Calculated properties

We ran r²SCAN on tetragonal Hf$_{2}$Zn(1 0 1) (No. 139) and found that its surface energy is 2.1 J/m2.
When tetragonal CsLiZnS$_{2}$(1 1 6) (No. 119) is calculated with r2SCAN+rVV10, the surface energy is 0.5 J/m2.
We ran r²SCAN on rhombohedral Na$_{5}$Ca$_{2}$(0001) (No. 166) and found that its surface energy is 0.2 J/m2.
We ran r²SCAN on orthorhombic Ba$_{2}$YCu$_{2}$CoO$_{7}$(0 0 1) (No. 47) and found that its surface energy is 0.9 J/m2.